CdHgS2 in Pmm2 by PBE => longest distance from Cd to its first shell of neighbours 2.573 Å
inverse spinel cadmium indate in Imma, #74 by PBEsol => longest distance from Cd to its first shell of neighbours 2.326 Å
Cd3Sn2MgO6 in P4mm, #99, at 6 GPa by rVV10 (remark: doubtful) => longest distance from Cd to its first shell of neighbours 2.269 Å
Mg4CdZnAs4 in Pm, #6, -1.5% (100) biaxial strain by PBEsol => longest distance from Cd to its first shell of neighbours 3.046 Å, strain normal to the (100) plane 1.192 %
CdHgZnSe3 in Imm2, #44, [100] axis strained uniaxially by -0.75% by PBEsol => longest distance from Cd to its first shell of neighbours 2.622 Å, mean transverse strain 0.252 %
CdMnS2 in C2/m, #12, +3% (001) biaxial strain by PBE => longest distance from Cd to its first shell of neighbours 2.789 Å, strain normal to the (001) plane -2.146 %
Mg3CdHgSSe4 in Pm, #6, +2.4% (001) biaxial strain by PBEsol => longest distance from Cd to its first shell of neighbours 2.658 Å, strain normal to the (001) plane -2.117 %
Hg3Cd3STe5 in Pmmm, #47 by r2SCAN => longest distance from Cd to its first shell of neighbours 3.131 Å